Formula, Space group, Theory, Formation enthalpy [eV atom⁻¹]
PtSr3, P6_322, SevenNet-l3i5 (machine-learned potential), -0.5